{"compound": "Hf₂Zr₇(10-10) slab", "space_group": "P-62m", "system": "14.9 Å film", "method": "HSE06", "density of electronic states g(E) within roughly 0.2 eV on either side of the Fermi level [states/eV per atom]": 1.009}
{"compound": "YSn₃", "system": "(111)-oriented film, about 11 Å thick, with Pb for the outermost Sn", "method": "rev-vdW-DF2", "remark": "doubtful", "density of electronic states g(E) within roughly 0.2 eV on either side of the Fermi level [states/eV per atom]": 0.610}